| Crystal | System | Functional | Remark | Relative energy ΔE of the reactant complex (free gas + empty glass = 0) [eV] |
|---|---|---|---|---|
| La2Hf2O7 with an amorphous structure | reaction La-O + NH3 → La-NH2 + H-O of one molecule with one La-O bond, at one 2.55 Å bond picked as typical, with the attacked La bonded to 8 O, and the leaving O to 1 Hf and 3 La at angles of 101°, 111° and 115° to the bond | rev-vdW-DF2 on r²SCAN+rVV10 geometries | not checked against measurements; a learned potential made the glass; other bonds change too; the search is unsure in glasses with a metal; includes a lasting rearrangement of the glass | 1.63 |
| amorphous SiCN:H with a hydrogen content of 21 at.% (simulation cell Si46N32C26H28) | reaction Si-H + HBr → Si-Br + H2 of one molecule with one Si-H bond, at one 1.5 Å bond picked as typical, with the attacked Si bonded to H at 1.50, C at 1.78, C at 1.82 and C at 1.97 Å, and the leaving H to 1 Si | r²SCAN+rVV10 | not checked against measurements; the glass is a bond-switching model; this glass's gap and easiest reactions may be those of defects | -0.53 |
| amorphous WO3 | reaction W-O + H2S → W-SH + H-O of one molecule with one W-O bond, at one 1.81 Å bond picked as typical, with the attacked W bonded to 4 O, and the leaving O to 2 W at an angle of 124° to the bond | r²SCAN on r²SCAN+rVV10 geometries | not checked against measurements; a learned potential made the glass; its cells are open ones, with large voids; the search is unsure in glasses with a metal | -0.27 |
| Si40O40N18C10H14 model of amorphous SiOCN with 11 at.% hydrogen | reaction Si-O + H2S → Si-SH + H-O of one molecule with one Si-O bond, at one 1.68 Å bond picked for a low product, with the attacked Si bonded to 2 O, 1 N and 1 C, and the leaving O to 2 Si at an angle of 153° to the bond | r²SCAN on r²SCAN+rVV10 geometries | not checked against measurements; the glass is a bond-switching model | -0.32 |
| GeO2 with an amorphous structure | reaction Ge-O + CH3OH → Ge-OCH3 + H-O of one molecule with one Ge-O bond, at one 1.76 Å bond picked as typical, with the attacked Ge bonded to 4 O, and the leaving O to 2 Ge at an angle of 116° to the bond | r²SCAN+rVV10 | not checked against measurements; a learned potential made the glass | -0.08 |
| Ga2O3 with an amorphous structure | reaction Ga-O + HF → Ga-F + H-O of one molecule with one Ga-O bond, at one 1.79 Å bond picked for a low transition state, with the attacked Ga bonded to 4 O, and the leaving O to 2 Ga at an angle of 103° to the bond | PBE0-D3(BJ) on r²SCAN+rVV10 geometries | not checked against measurements; a learned potential made the glass; the search is unsure in glasses with a metal | -0.70 |
| GeS2 with an amorphous structure | reaction S-S + HCl → S-Cl + H-S of one molecule with one S-S bond, at one 2.06 Å bond picked for a low product, with the attacked S bonded to 1 S and 1 Ge, and the leaving S to 1 S and 1 Ge at an angle of 114° to the bond | r²SCAN+rVV10 | not checked against measurements; a learned potential made the glass | -0.45 |
| GeSe with an amorphous structure | reaction Ge-Se + H2 → Ge-H + H-Se of one molecule with one Ge-Se bond, at one 2.53 Å bond picked for a low transition state, with the attacked Ge bonded to 2 Se and 1 Ge, and the leaving Se to 2 Ge at an angle of 99° to the bond | r²SCAN on r²SCAN+rVV10 geometries | not checked against measurements; a learned potential made the glass | 0.11 |
| TiSi2O6 with an amorphous structure | reaction Ti-O + NH3 → Ti-NH2 + H-O of one molecule with one Ti-O bond, at one 1.79 Å bond picked as typical, with the attacked Ti bonded to 4 O, and the leaving O to 1 Si and 1 Ti at an angle of 129° to the bond | r²SCAN on r²SCAN+rVV10 geometries | not checked against measurements; a learned potential made the glass; other bonds change too; the search is unsure in glasses with a metal | -0.87 |
| 7 at.% F-doped silica glass (SiOF) modeled as Si36F8O68 | reaction Si-O + HBr → Si-Br + H-O of one molecule with one Si-O bond, at one 1.62 Å bond picked as typical, with the attacked Si bonded to 4 O, and the leaving O to 2 Si at an angle of 142° to the bond | PBE0-D3(BJ) on r²SCAN+rVV10 geometries | not checked against measurements; the glass is a bond-switching model | -0.44 |
| Al2SiO5 with an amorphous structure | reaction Al-O + NH3 → Al-NH2 + H-O of one molecule with one Al-O bond, at one 1.72 Å bond picked for a low transition state and for a low product, with the attacked Al bonded to 4 O, and the leaving O to 2 Al at an angle of 169° to the bond | rev-vdW-DF2 on r²SCAN+rVV10 geometries | not checked against measurements; a learned potential made the glass; other bonds change too; the search is unsure in glasses with a metal | -1.68 |
| borosilicate glass with four B to 15 Si (modelled as Si30B8O72) | reaction Si-O + HCl → Si-Cl + H-O of one molecule with one Si-O bond, at one 1.62 Å bond picked for a low transition state, with the attacked Si bonded to 4 O, and the leaving O to 2 Si at an angle of 127° to the bond | rev-vdW-DF2 on r²SCAN+rVV10 geometries | not checked against measurements; the glass is a bond-switching model | -0.43 |